DFT results

* Ir(hfac)(CO)2 adsorbed on Ir(111) precovered with 5.6 NH per nm², 1.61 nm² cell, hfac: hexafluoroacetylacetonate: rev-vdW-DF2 (remark: the layer rearranges into a lower form than its reference; the layer has a lower arrangement that the search missed; the search may have missed a lower arrangement of the layer) maximum C–F bond distance in the adsorbate 1.36 Å
* Ru(hfac)2(CO)2 adsorbed on Ru(0001) precovered with 23.9 B per nm², 1.59 nm² cell, hfac: hexafluoroacetylacetonate: rev-vdW-DF2 (remark: the search may have missed a lower arrangement of the layer) maximum C–F bond distance in the adsorbate 1.37 Å